Computed values

DFT-PBEsol predicts that NaCNS (010) [Pnma] (10.0 Å film) has a specific surface energy of 0.16 J/m².